{"compound": "amorphous SiO2 with 4.1 Si-CH3 per nm²", "system": "intact adsorbed OH, coverage 0.69 per nm²", "method": "r2SCAN on r2SCAN+rVV10 geometries", "remark": "one small patch, and a learned potential made the glass; at best metastable, as a reacted form is lower; a bond of the surface opens", "adsorbate-induced VL shift vs. the surface before adsorption [eV]": 0.17}
{"compound": "diamond cubic Si", "space_group": "Fd-3m", "system": "Sn on Si's site next to Te on Si's site, in its lowest form at each charge", "method": "HSE06 hybrid DFT", "min eig(Pij), elastic dipole tensor, q = +2, EF − E_VBM = 0 (positive for expansion) [eV]": 14.1, "middle of the three eigenvalues of the elastic dipole P, charge state q = +2, Fermi level pinned at the VBM, P > 0 for expansion [eV]": 15.6, "maximum principal elastic dipole, charge +2, EF − E_VBM = 0 (positive for expansion) [eV]": 15.6}